{"compound": "orthorhombic Cd1 I6 Zn2", "space_group": "Fdd2, no. 43", "method": "r²SCAN+rVV10", "D_calc [g/cm³]": 4.42, "energy relative to competing phases [meV/atom]": 25, "E_coh [eV atom⁻¹]": 2.15}
{"compound": "Tl5SrTiVS8", "space_group": "P21", "method": "r²SCAN+rVV10", "D_calc [g/cm³]": 5.66, "energy relative to competing phases [meV/atom]": 19, "E_coh [eV atom⁻¹]": 4.04}
{"compound": "MoSi2", "space_group": "P63/mmc", "method": "r²SCAN+D4", "D_calc [g/cm³]": 5.49, "energy relative to competing phases [meV/atom]": 344, "electronic DOS g(E_F) [per eV per atom]": 0.14, "expt.": "MoSi2 (tetragonal, I4/mmm): density 6.24 g/cm³ (theoretical density)"}
{"compound": "tetragonal Co1 Ru1 Si3", "space_group": "P-4c2, no. 116", "method": "r2SCAN", "D_calc [g/cm³]": 6.26, "energy relative to competing phases [meV/atom]": 201, "E_coh [eV atom⁻¹]": 5.34, "electronic DOS g(E_F) [per eV per atom]": 0.45}
{"compound": "hexagonal Hf1 N2 Sc1", "space_group": "P6_3/mmc, no. 194", "method": "r2SCAN", "D_calc [g/cm³]": 9.11, "energy relative to competing phases [meV/atom]": 24, "E_coh [eV atom⁻¹]": 7.11, "electronic DOS g(E_F) [per eV per atom]": 0.17}
{"compound": "hexagonal C3 In1 Te1", "space_group": "P-6m2, no. 187", "method": "rev-vdW-DF2", "D_calc [g/cm³]": 4.56, "energy relative to competing phases [meV/atom]": 14}
{"compound": "half-Heusler ZrRhBi", "method": "r2SCAN", "D_calc [g/cm³]": 10.18, "energy relative to competing phases [meV/atom]": -233, "E_coh [eV atom⁻¹]": 5.29}
{"compound": "monoclinic Ca1 Mg5 N6 O2 Ta2", "space_group": "Pc, no. 7", "method": "r2SCAN", "D_calc [g/cm³]": 6.26, "energy relative to competing phases [meV/atom]": 119, "E_coh [eV atom⁻¹]": 5.45}
{"compound": "monoclinic Al1 O4 W1", "space_group": "C2/m, no. 12", "method": "r²SCAN+U", "D_calc [g/cm³]": 7.67, "energy relative to competing phases [meV/atom]": -18, "expt.": "density 7.69 g/cm³ (single crystal)"}
{"compound": "Cu2MnIn", "space_group": "Fm-3m", "method": "r2SCAN", "D_calc [g/cm³]": 8.39, "energy relative to competing phases [meV/atom]": 25, "E_coh [eV atom⁻¹]": 3.41, "electronic DOS g(E_F) [per eV per atom]": 0.34, "expt.": "density 8.24 g/cm³ (Heusler)"}
{"compound": "trigonal Ag5 B2 Ti2", "space_group": "P-3m1, no. 164", "method": "r2SCAN", "D_calc [g/cm³]": 8.30, "energy relative to competing phases [meV/atom]": 53, "E_coh [eV atom⁻¹]": 4.36, "electronic DOS g(E_F) [per eV per atom]": 0.36}
{"compound": "α-GeSe", "method": "r2SCAN", "D_calc [g/cm³]": 5.08, "energy relative to competing phases [meV/atom]": 36, "E_coh [eV atom⁻¹]": 3.41, "expt.": "density 5.529 g/cm³ (orthorhombic), cohesive energy 642 kJ/mol (heats of formation)"}